First-principles data

| Compound | Space group | Case | Method | Remark | Calculated bandgap energy [eV] |
|---|---|---|---|---|---|
| InGa5TeSe5 | Cm, monoclinic | 2D form, 1-layer | HSE12s | - | 2.6 |
| MnTe2 | P-3m1, trigonal | 2D form, 1-layer | PBEsol+DMFT | - | 0.0 |
| Ti4N | Pm-3m | - | WC | - | 0.0 |
| YbAuSb | P63mc | - | hybrid DFT (HSE06) | - | 0.0 |
| RaAgSF (100) surface | P4/nmm, tetragonal | slab thickness = 4.3 Å | hybrid DFT (HSE06) | - | 2.0 |
| Fr2NaAlCl6 | Fm-3m | - | hybrid DFT (HSE06) | - | 5.4 |
| Na3WO3F3 | R3, rhombohedral | - | HLE17 | - | 4.5 |
| Co2Se3 (0001) surface | R-3c, rhombohedral | slab thickness = 7.7 Å | hybrid DFT (HSE06) | doubtful | 0.4 |
| Hf4Ti8BiSb3 | Cm | - | DFT (r2SCAN) | - | 0.0 |
| HfTaSi | - | (001)-oriented film, slab thickness of about 7 Å, indexed in the ordered cell, Hf atoms nearest the surface replaced with Zr | DFT (r2SCAN) | - | 0.0 |
| InTeS2 | R-3m | - | TASK | - | 0.0 |
| GaAlSSe2 (010) surface | Cc, monoclinic | slab thickness = 17.2 Å | DFT (PBEsol) | - | 1.9 |